First-principles data

Crystal; System; Functional; Remark; E(ε) − E(0) [meV/atom]; Uniaxial stress (+ tensile, − compressive) [GPa]
ε-InAu3; -1% uniaxial strain along [001]; r2SCAN; doubtful: the k-mesh, or the interpolation on it, may be too coarse; 0.601; -0.764